Calculations on a two-dimensional crystal of InTaS2Se2 in Pm (2-layer-thick film) with r²SCAN+rVV10 (remark: doubtful) yield an electron affinity of 5.7 eV.
Calculations on the LiAlO2(0 0 1) surface in P4_12_12 (7.8 Å thick film) with GGA-PBE yield an electron affinity of 2.5 eV.
Calculations on a two-dimensional crystal of beta-GaS in P6_3/mmc (3-layer-thick film) with revPBE+D3(BJ) yield an electron affinity of 3.8 eV.
Calculations on a two-dimensional crystal of W2S3Te in Pmn2_1 (3-layer-thick film) with optB88-vdW (remark: doubtful) yield an electron affinity of 5.9 eV.
With GGA-PBEsol, we obtain for the Pb4SSe3(1 1 0) surface in P4/mmm (12.1 Å thick film) (remark: doubtful: the k-points may have missed a band edge, or a crossing of bands) an electron affinity of 3.5 eV.
Calculations on a two-dimensional crystal of GeC in P-6m2 (3-layer-thick film) with rev-vdW-DF2 yield an electron affinity of 3.6 eV.
Calculations on the (100) surface of KAgTe in P4/nmm (14.2 Å film) with HSE yield an electron affinity of 2.4 eV.
With GGA-PBE, we obtain for the rock-salt BaS(0 0 1) surface in Fm-3m (19.3 Å thick film) an electron affinity of 2.1 eV. When BaS (cubic, Fm-3m) is measured, the electron affinity is 0.84 eV (800 K).
Calculations on the (11-20) surface of Hg2ZnS2Se in P3m1 (8.3 Å film) with HSE yield an electron affinity of 4.4 eV.
With GGA-PBEsol, we obtain for the corundum-type In2O3(0001) surface (9.8 Å thick film) an electron affinity of 5.2 eV. When In2O3 (Ia-3) is measured, the electron affinity is 4.5 eV.
With r²SCAN, we obtain for the (001) surface of rock-salt YAs in Fm-3m (5.7 Å film) an electron affinity of 3.9 eV.
Calculations on the (11-20) surface of Pb2STe in R-3m (8.9 Å film) with GGA-PBE yield an electron affinity of 3.5 eV.
Calculations on the Mo3InTe3(0001) surface in P6_3/m (9.1 Å thick film) with DFT-LDA yield an electron affinity of 4.7 eV.
With revPBE, we obtain for the CaFCl(11-20) surface in P6_3/mmc (5.9 Å thick film) an electron affinity of 1.7 eV.
With GGA-PBE, we obtain for the MgZnO2(10-10) surface in R-3m (4.4 Å thick film) an electron affinity of 3.3 eV.
Calculations on the GaNbC2(10-10) surface in P6_3mc (11.9 Å thick film) with GGA-PBE yield an electron affinity of 3.4 eV.
With rev-vdW-DF2, we obtain for a two-dimensional crystal of scacchite (MnCl2) (2-layer-thick film) (remark: not the ground state) an electron affinity of 4.9 eV.
Calculations on the (10-10) surface of wurtzite AlAs in P63mc (17.4 Å film) with DFT-LDA yield an electron affinity of 3.9 eV. Measurements on AlAs (F-43m) find an electron affinity of 3.56 eV.
Calculations on the MgO(0 0 1) surface (6.3 Å thick film) with PBE+D3(BJ) yield an electron affinity of 1.7 eV. In the lab, MgO (Fm-3m) shows an electron affinity of 1 eV.
With r²SCAN, we obtain for a (110) slab of SrTe (approximately 9 Å thick, with Pb on the outermost Sr sites) an electron affinity of 4.1 eV.
Calculations on the GeSnO4(0 1 0) surface in Cmmm (9.8 Å thick film) with GGA-PBEsol yield an electron affinity of 6.3 eV.
Calculations on the HfZrO4(0 1 0) surface in P2_1/m (5.4 Å thick film) with PBE0@PBE yield an electron affinity of 1.2 eV.
With GGA-PBE, we obtain for the SnSiO4(0 1 0) surface in Cmmm (6.4 Å thick film) an electron affinity of 5.8 eV.
With HSE06@PBE, we obtain for the monoclinic GaAlO3(1 1 0) surface (8.7 Å thick film) an electron affinity of 3.7 eV.
Calculations on the TiSnS4(1 1 0) surface in Imma (5.1 Å thick film) with GGA-PBEsol yield an electron affinity of 5.6 eV.
With GGA-PBEsol, we obtain for the (11-20) surface of AgCoO2 in R-3m (8.5 Å film) an electron affinity of 4.5 eV.
With PBE0@PBE, we obtain for the KLaPdO3(1 0 0) surface in C2/m (6.5 Å thick film) an electron affinity of 1.8 eV.
Calculations on the (1 1 0) face of elpasolite (K2NaAlF6) (11.5 Å thick film) with r²SCAN+D3(BJ)-ATM yield an electron affinity of 1.5 eV.
Calculations on the AlBNP(11-20) surface in P3m1 (6.3 Å thick film) with HSE06@PBE yield an electron affinity of 3.0 eV.
With DFT-LDA, we obtain for a sheet of Ge4SSeTe2 in Pm (2 layers) (remark: doubtful) an electron affinity of 4.5 eV.
With GGA-PBEsol, we obtain for the (001) surface of Mg4ZnO5 in Immm (7.5 Å film) an electron affinity of 3.0 eV.
With rSCAN, we obtain for the β-PbF2(1 1 1) surface (10.4 Å thick film) an electron affinity of 2.4 eV.